According to HSE12, Ti₂Hf₃C₂N₃(010) surface [Imm2, no. 44] (6.7 Å slab) has a vacuum work function of 2.60 eV.

According to r²SCAN, the Mo_Ti defect in Zn₃Ti₃N [Fd3̄m, no. 227] (1 in every 12 substituted) has an energy of substitution of 0.94 eV.

According to r2SCAN-L, the Al_Cu⁰ defect in AlCu₂Sc₃ [P4/mmm, no. 123] (supercell size: 24 atoms, reference: pure elements) (remark: doubtful: it includes the strain energy of another functional's geometry) has a formation energy E_f of -0.29 eV.

At the GGA-PBEsol level, Sc₆Si₂C [Fm3̄m, no. 225] shows a density of electronic states g(E) within roughly 0.4 eV on either side of the Fermi level of 0.894 states/eV per atom.

At the r²SCAN level, Zn₄HgSe₂Te₃(112̄0) surface [R3m, no. 160] (8.5 Å slab) shows an ionization potential (IP) of 5.53 eV.

According to HISS, PbBiHgHf₆ [P6̄, no. 174] has an atomic volume of 22.5 Å^3/atom.

At the r2SCAN+D3(BJ) level, the Al_P⁰ defect (site 2 of 2) in Al₃NP₂ [P6₃mc, no. 186] (48 atoms/cell) shows a calculated HOMO-LUMO energy gap ΔEHL of 0.000 eV.

According to HISS, the (110) surface of CdAs2 [Pna21] (9.9 Å film) has a calculated energy gap of 1.76 eV. When bulk CdAs2 (tetragonal, I4122) is measured, the band gap is 1.0 eV.

At the r²SCAN level, Co substituting for Rh in HfIrRh2 [P4/mmm] (1 in 16) (remark: doubtful) shows a net spin magnetic moment per cell of 1.418 μB and a maximum atom-resolved spin moment of 1.737 μB.

At the HSE06 level, a sheet of SnGeBi4Te8 [P2/m] (2 layers) shows a calculated energy gap of 0.97 eV.

According to GGA-PBEsol, Pd₄TaMg₃(110) surface [P4/mmm, no. 123] (4.1 Å slab) (remark: doubtful) has a density of electronic states g(E) within roughly 0.2 eV on either side of the Fermi level of 0.681 states/eV per atom.

According to HSE06, the As_Sb defect (next to 4 Ga) in GaInPSb [P4̄m2, no. 115] (1 in every 8 substituted) (remark: doubtful: it includes the strain energy of another functional's geometry) has an energy of substitution of -0.46 eV.

According to MS1, the Bi_Te defect in HgAg₂GeS₃Te [Cm, no. 8] (1 in every 4 substituted) (remark: doubtful: the moment doesn't fit the electron count, so bands are partly filled on this k-mesh) has a net spin magnetic moment per cell of 0.857 μB and a maximum atom-resolved spin moment of 0.229 μB.

According to r2SCAN+D3(BJ), the Y_Hf defect in TiZrHfTe₆ [P3m1, no. 156] (1 in every 4 substituted) has an energy of substitution of -0.81 eV.

According to r²SCAN, the Zr_Ga defect in GaCo₂Fe [Fm3̄m, no. 225] (1 in every 8 substituted) has a density of electronic states g(E) within roughly 0.4 eV on either side of the Fermi level of 0.434 states/eV per atom, a spin polarization P close to the Fermi level of -14.33 %, a net spin magnetic moment per cell of 41.53 μB and a maximum atom-resolved spin moment of 3.023 μB.

According to r2SCAN+rVV10, PdN₂O₆ [P2₁/c, no. 14] has a b-axis length of 5.926 Å, a unit cell dimension c of 8.141 Å, a volumetric mass density of 3.628 g cm⁻³, a mean distance to the closest neighbouring atom of 1.328 Å, an angle between the a and c axes of the conventional cell of 108.6 ° and a mean interlayer distance of 4.372 Å.

According to HSE06, the Hᵢ⁰ defect in Cd₂SSe [R3m, no. 160] (supercell size: 48 atoms, reference: pure elements) (remark: doubtful: it includes the strain energy of another functional's geometry) has a formation energy E_f of 1.93 eV.

At the HSE06 level, the (110) surface of MoNi2Cu [P4/mmm] (7.3 Å film) (remark: doubtful) shows a density of electronic states g(E) within roughly 0.2 eV on either side of the Fermi level of 0.441 states/eV per atom.

At the GGA-PBEsol level, the Hᵢ⁰ defect in Zn₆CdO₇ [C2, no. 5] (supercell size: 28 atoms, reference: pure elements) shows a formation energy E_f of 0.54 eV.

According to HSE06, In₅PAs₃Sb [Imm2, no. 44] has an electron band mass of 0.02 mₑ.

According to HISS, Na₂H₆N₄C₄O₅F [Cm, no. 8] (closely spaced impurity pair) has a calculated largest eigenvalue gap in the neighborhood of the Fermi level of 3.747 eV and a calculated HOMO-LUMO energy gap ΔEHL of 3.747 eV.

According to GGA-PBEsol, Ga₃BN₃P(112̄0) surface [P3m1, no. 156] (6.4 Å slab) has a CBM depth below vacuum of 4.07 eV.

At the r2SCAN+SOC level, GaNb(101) surface [I4₁/amd, no. 141] (10.7 Å slab) (remark: doubtful: it includes the strain energy of another functional's geometry) shows a specific surface energy of 2.42 J/m2.

According to HSE06, the (010) surface of Ag2SiTe3 [Cmc21] (11.4 Å film) has a CBM depth below vacuum of 4.01 eV.